Calculated properties

According to SevenNet-l3i5 (machine-learned potential), monoclinic CoIrSi2 [P2_1, no. 4] has a heat of formation of -0.58 eV per atom.

According to r2SCAN meta-GGA, a (110)-oriented surface of cubic CdAu2Ca [Fm-3m, no. 225] (4.9 Å film) has a surface energy per unit area of 0.64 J/m^2.

At the PET-MAD-S 1.6+D3(BJ) (machine-learned potential) level, a nanosheet of trigonal ScAuSSe [P3m1, no. 156] (1 layer) shows a cleavage energy Ecl of 0.39 J/m^2.

At the DFT (PBE) level, a (100)-oriented surface of orthorhombic In5P2As2Sb [Imm2, no. 44] (4.4 Å film) shows an IP of 5.16 eV.